Simulation summary

| Compound | Space group | Case | Theory | Remark | Result | observed |
|---|---|---|---|---|---|---|
| Ta₆Al₇ | R3̄m, rhombohedral | - | EAM (force field) | - | wavenumber of the lowest-lying optical phonon at the Brillouin zone centre (negative if imaginary) 52.60 cm^-1 | - |
| Cs₅AuO₂Te | P4/mmm, tetragonal | under uniaxial strain of +0.75% in the [001] direction | SCAN+rVV10 | doubtful | reciprocal of the direction-averaged inverse hole effective mass 1.934 mₑ | - |
| ordered Hf₀.₂₅Zr₀.₇₅P | P3̄m1, trigonal | P3̄m1 ordering, 20% unlike pairs | PET-OMAD-S (machine-learned potential) | - | formation energy -1.45 eV/atom | - |
| TiNbGe₂Si₂ | F222, orthorhombic | - | vdW-DF3-opt2 | - | V/N 15.2 Å3/atom | - |
| TaWSe₅ | C2/c, monoclinic | - | MS2 | doubtful: it includes the strain energy of another functional's geometry | formation energy -0.09 eV/atom | - |
| BaMnBi₂O₈ | C2/m, monoclinic | - | PBE0 | - | magnetization M 0.25 Bohr magnetons per atom | - |
| CuInGeS₄ | I4̄, tetragonal | - | PET-OMAD-S+D3(BJ) (machine-learned potential) | - | V/N 20.7 Å3/atom | - |
| tetragonal barium titanium oxide | - | [100]–[001] shear strain: +5.4% | PBEsol | - | onset of the high-absorption region (α ≥ 10/μm) 2.887 eV; spectral reflectance at 589 nm 22.02 %; index of refraction at 589 nm 2.768; extinction coefficient at 589 nm 0.002; index of refraction at 193 nm 2.154; extinction coefficient at 193 nm 0.752 | unstrained BaTiO3 (P4mm): refractive index = 2.365 (at 546 nm) |